r²SCAN run on monoclinic double perovskite Sr2YNbO6 finished: low-frequency dielectric constant = 31 [measured: static permittivity = 32 (ceramic, microwave frequency)]